{"compound": "Ti₂Ge", "space_group": "P6₃/mmc", "method": "PET-OMat-S (machine-learned potential)", "formation enthalpy [eV per atom]": -0.56}
{"compound": "VRh₂Pt", "space_group": "Ama2", "method": "PET-OMat-S (machine-learned potential)", "formation enthalpy [eV per atom]": -0.44}
{"compound": "Mg₂ZnO₃", "space_group": "P4/nmm", "method": "WC", "remark": "doubtful: it includes the strain energy of another functional's geometry", "formation enthalpy [eV per atom]": -2.43}
{"compound": "RbZnGaBr₆", "space_group": "P312", "method": "PET-OMAD-S (machine-learned potential)", "formation enthalpy [eV per atom]": -1.12}